Simulation summary

wurtzite GaN with Er on 50% of the cation sites, stress-free, one quasi-random Ga24Er24N48 cell by LDA (remark: not checked against measurements) => electromechanical coupling kt² 20.9 %
wurtzite Al₀.₆₇Sc₀.₃₃N doped with 16.7% B on the cation sites, (0001) film at 0% biaxial strain, one quasi-random Al24Sc16B8N48 cell by PBEsol (remark: the same calculation in r2SCAN+rVV10 missed its lab check) => electromechanical coupling kt² 20.1 %